First-principles data

At the rev-vdW-DF2 level, the decomposition of surface-bound HCOOH to surface-bound HCOO and H on Mo(110) with 1.7 coadsorbed C6H6 per nm² (slab area 1.75 × 10⁻¹⁴ cm² per cell) (remark: this method missed its lab check on clean surfaces' barriers; any barrier to entering the layer is left out) shows an E_TS − E(gas-phase reactant) of -1.17 eV. At the RPBE//rev-vdW-DF2 level, the dissociation of adsorbed SiH3N(CH3)2 into adsorbed SiH2N(CH3)2 and H on the F-covered, Si-terminated Mo3Si(110) surface (14.8 F nm⁻²) (slab area 1.35 × 10⁻¹⁴ cm² per cell) (remark: the surface itself rearranges; counts from the reactant's rearranged layer; the top may be too high, as its layer is in a higher form than the reactant's; may include a further rebuilding of the surface; any barrier to entering the layer is left out; the saddle is mainly another motion than the bond's breaking) shows an E_TS − E(gas-phase reactant) of 1.63 eV. At the RPBE//rev-vdW-DF2 level, the reaction Cu(P(CH3)3)(acac)* → Cu(CH3C(O)CHC(CH2)O)(P(CH3)3)* + H* on Al-terminated θ-CuAl2(001) precovered with 21.9 Cu per nm² (1.83 nm² cell, acac: acetylacetonate) (remark: the surface itself rearranges; counts from the reactant's rearranged layer; the top may be too high, as its layer is in a higher form than the reactant's; the layer is metastable) shows an E_TS − E(gas-phase reactant) of 0.83 eV. At the optB88-vdW//rev-vdW-DF2 level, the surface dissociation step H2(ad) → 2 H(ad) on iridium(211) with a pre-existing oxygen coverage of 9.1 atoms per nm² (slab area 1.09 × 10⁻¹⁴ cm² per cell) (remark: the same calculation in rev-vdW-DF2 missed its lab check on clean surfaces' barriers; the layer has a lower arrangement that the search missed; the search may have missed a lower arrangement of the layer; the saddle is mainly another motion than the bond's breaking) shows an E_TS − E(gas-phase reactant) of 0.05 eV.